{"compound": "an O vacancy with added 2 F near the interface of amorphous SiO2 on amorphous InGaZnO4 (model 2)", "system": "1.3 Å into the amorphous InGaZnO4 from interface 2", "method": "r²SCAN", "remark": "one site in one model; shallow levels aren't counted", "stable defect charge from VBM to CBM of amorphous InGaZnO4 [e]": 0.00}
{"compound": "Co(iPr-dad) adsorbed on Co/Si-terminated CoSi2(110)", "system": "iPr-dad: 1,4-diisopropyl-1,4-diazabutadiene", "method": "rev-vdW-DF2", "remark": "this method missed its lab check", "formation energy taking Co(s), CH4(g), NH3(g) and H2(g) as the reference states [eV]": 4.99}
{"compound": "substitutional Ti at the Co site 2.1 Å below the Al/Co-terminated CoAl(110) surface", "method": "r²SCAN+rVV10 on rescaled rev-vdW-DF2 geometries", "remark": "the same calculation in rev-vdW-DF2 missed its lab check on pure metals; the slab may have a lower magnetic state", "ΔE for host + Ti(s) → host with Ti replacing one Co + Co(s, ferromagnetic) [eV]": 0.44, "E_seg (vs. equivalent site 4.1 Å deep, negative when this site is preferred) [eV]": -1.36}
{"compound": "Cl/Si(100)-(2×1) (1 ML, one Cl per dimer atom)", "system": "O atom (in C2HF3O2; bonded to C, and to Si of the surface) of reacted CF3COOH (inserted into a surface Si-Si bond), coverage 0.85 × 10¹⁴ cm⁻²", "method": "r²SCAN on r²SCAN+rVV10 geometries", "remark": "other products may be lower", "ground-state QTAIM charge of O [e]": -1.38, "Bader charge of O with the core hole (hole charge included) [e]": -0.82, "screening electrons gained by the adsorbate with the core hole (Bader count, which overstates charge transfer)": 0.31}
{"compound": "amorphous indium gallium zinc oxide with an atomic ratio of In:Ga:Zn = 1:4:1", "system": "Ga atom (bonded to 6 O; to 4 O without the defect; 3.95 Å from the defect) at interstitial H (charge -1; as H on metal; nearest metals In at 1.9 Å, In at 2.0 Å, Zn at 2.8 Å, In at 2.9 Å and Ga at 3.2 Å)", "method": "HSE06 on r²SCAN geometries", "remark": "such values missed their lab check; a learned potential made the glass; usually not the lowest form at this charge", "gallium-71 quadrupolar coupling C_Q [MHz]": 26.6}
{"compound": "Si dangling bond (backed by three O) near the interface of SiO2 on Si(001) under 1.5% biaxial compression", "system": "at a depth of 3.3 Å in amorphous SiO2 from interface 2", "method": "r²SCAN", "remark": "one site in one model; shallow levels aren't counted", "stable charge state throughout the Si band gap [e]": 0.00}
{"compound": "α-cristobalite SiO2(101) slab with single (Q3) silanols at a coverage of 4.9 nm⁻²", "system": "C atom (in a molecule with no bond to the surface; bonded to 2 C and S) of intact adsorbed PhSH, coverage 0.61 × 10¹⁴ cm⁻²", "method": "r²SCAN ΔSCF on r²SCAN+rVV10 geometries", "remark": "its lab check passed, but had no case like this", "C 1s binding energy (referenced to the vacuum level of the adsorbate-free surface, calibrated to one measured line) [eV]": 291.15}
{"compound": "PbTiO3 perovskite", "system": "sp. gr. P4mm, zero applied stress, pseudo-cubic basis with c ≥ b ≥ a", "method": "r²SCAN+rVV10", "remark": "this method missed its lab check; functionals give different forms of the perovskite cell; the cell is polar, so this may be a frozen ferroelectric's response", "soft-mode frequency ωs in the a direction [cm⁻¹]": 94, "wavenumber of the soft transverse optical phonon polarised along b [cm⁻¹]": 94, "ω_soft (E ∥ c) [cm⁻¹]": 156, "soft-mode fraction of the ionic dielectric tensor component ε_ion,aa": 0.58, "fractional soft-mode contribution to ε_ion along b": 0.58, "relative contribution of the soft mode to the lattice dielectric constant along c": 0.60}
{"compound": "wurtzite GaN", "space_group": "P63mc", "system": "Ta atom occupying a Ga lattice site (Ta_Ga), lowest-energy configuration for each charge state", "method": "DD-r²SCAN", "remark": "not checked against measurements", "Ω_rel for q = +2 with EF at the valence-band maximum [Å³]": 6.6, "relaxation volume ΔV_rel of the +2 charge state, Fermi energy at the conduction band edge [Å³]": 18.7, "biaxial strain coefficient of the formation energy ((001) plane, tensile strain positive) in charge state +2, Fermi energy at the valence-band maximum [meV/%]": -220, "dE_f/dε (uniaxial stress ∥ [100], tensile ε > 0, q = +2, EF = E_VBM) [meV/%]": -74}
{"compound": "clean Ge(001)-(2×1) under +1.5% biaxial strain", "system": "reaction BH3(g) → BH2* + H* (dissociative adsorption) at the two atoms of one dimer (bare Ge and bare Ge), 2.64 nm² simulation cell", "method": "r²SCAN+rVV10", "ZPE correction to the activation barrier, relative to the adsorbed state [eV]": -0.05, "ZPE correction to the apparent activation barrier, measured from the separated reactants [eV]": 0.04, "ZPE(adsorbed state before reaction) − ZPE(separated reactants) [eV]": 0.08}
{"compound": "amorphous HfO2 with 6.7 OH per nm²", "system": "reaction [I]* + HfCl4 → Cl* + [I]HfCl3* at a full inhibitor layer of iodoethane (bound by EtI → C2H5* + I*; 1.7 per nm²), less one molecule per cell,, 1.19 nm² cell", "method": "ωB97M-V//r²SCAN+rVV10", "remark": "not checked against measurements; one patch of a glass that a learned potential made", "transition-state energy relative to the separated reactants [eV]": -0.39, "activation energy from the adsorbed state [eV]": 2.27, "E(separated products) − E(separated reactants) [eV]": 0.19}
{"compound": "La2InSi2", "space_group": "Pbam", "system": "r2SCAN structure, axes c < a < b", "method": "r²SCAN", "areal ballistic conductance for transport normal to the (111) plane [×10¹⁵ S/m²]": 0.293}